Calculated properties

* HfTiNbPd intermetallic (space group #99), (110)-oriented surface, t_film = 6.9 Å: DFT-r2SCAN surface energy 2.1 J/m²
* Ti2CrRh intermetallic (space group #123), neutral Ti on the Rh site, 32-atom host supercell: WC density of states within about 0.4 eV of the Fermi level 0.930 states/eV per atom